Simulation summary

Calculations on an F atom (bonded to Si) of intact adsorbed SiF4 on amorphous HfO2 bearing 6.7 OH groups per square nanometer (θ = 0.84 nm⁻²) with r2SCAN ΔSCF on r2SCAN+rVV10 geometries (remark: not checked against measurements; one small patch, and a learned potential made the glass) yield a F 1s CLS vs. Si-bonded F in gas-phase SiF4 of -4.73 eV, a ΔBE_initial(F 1s) vs. F bonded to Si in SiF4(g) of -3.34 eV and a screening term in ΔE_B(F 1s) relative to Si-bound F in SiF4(g) of -1.39 eV.

Calculations on an F atom (in F4P; bonded to P; F-P 1.55 Å; one of 2 alike) of reacted PF5 (split into F4HOP (with OH from the slab, with no bond to the surface) and F (on Si)) on (101) face of alpha-cristobalite SiO2 carrying 4.9 hydroxyls per square nanometre as single silanols (θ = 0.61 nm⁻²) with HSE06 ΔSCF on r2SCAN+rVV10 geometries (remark: not checked against measurements; other products may be lower) yield a F 1s binding energy minus the mean 1s binding energy of the inequivalent F atoms bonded to P in gaseous PF5 of -1.15 eV.

Calculations on an F atom (bonded to B, and to Al of the surface; one of 2 alike) of intact adsorbed BF3 on amorphous Al2O3 with 7.2 F atoms/nm² (θ = 0.90 nm⁻²) with PBEsol ΔSCF on r2SCAN+rVV10 geometries (remark: not checked against measurements; one small patch, and a learned potential made the glass; the surface is metastable, as it has a lower form; a bond of the surface opens) yield a F 1s CLS vs. B-bonded F in gas-phase BF3 of -1.39 eV.

Calculations on an F atom (bonded to 2 Si of the surface) of reacted NF3 (split into N (on Si) and 3 × F (on Si)) on OH- and H-passivated Si(100)-2×1 (one of each per dimer, OH lining one side of the row and H the other) (θ = 0.85 nm⁻²) with HSE06 ΔSCF on r2SCAN+rVV10 geometries (remark: not checked against measurements; other products may be lower) yield a F 1s CLS vs. N-bonded F in gas-phase NF3 of -3.11 eV.